Simulation summary

formula & system & functional & remark & net Al GPC at 300 °C [atoms/nm²] & net Ru GPC at 300 °C [atoms/nm²] \\
\hline
thermal ALD of RuAl on Al-terminated RuAl(100) from [RuCl2(CO)3]2, then AlH(CH3)2 & doses: 10 Pa for 2 s then 100 Pa for 10 s, with 5 s purges & a mean-field microkinetic model on optB88-vdW//rev-vdW-DF2 (worse than guessing on published processes) & this model missed its lab check; growth from the precursor alone may be false; the model has no sink for the precursor's carbon, so any that stays limits growth; some by-products' volatility is assumed; no growth of RuAl, with solid Al2O3 favoured; that may be false, as this functional puts deposition too far uphill; the co-reactant alone keeps depositing its own metal; not yet steady & 0.048 & 0.00 \\